We ran r²SCAN+rVV10 on Si3H8 adsorbed on dehydrated surface of amorphous SiO2 bearing strained, exposed Si centers and 1.4 free OH groups per square nanometer (in-plane cell area 1.45 nm²) (remark: not checked against measurements; one patch of a glass that a learned potential made; the slab has a lower form) and found that its molecular ΔE_ads (negative for binding) is -0.57 eV.
We ran HSE06-D3(BJ)//r²SCAN+rVV10 on MoCl5 adsorbed on a full inhibitor layer of butanoic acid (bound by nPrCOOH + NH2* → C4H7O2* + NH3; 4.3 per nm²) on non-crystalline Si3N4 with 4.3 surface NH2 and 4.3 surface NH per square nanometer (in-plane cell area 1.16 nm²) (remark: not checked against measurements; its electronic state is in doubt; one patch of a glass that a learned potential made; the slab has a lower form) and found that its molecular ΔE_ads (negative for binding) is -0.62 eV.
When (cyclopentadienyl)trimethoxohafnium adsorbed on clean (110) surface of tungsten (in-plane cell area 1.13 nm²) is calculated with RPBE//r²SCAN+rVV10 (remark: not checked against measurements), the molecular ΔE_ads (negative for binding) is -0.79 eV.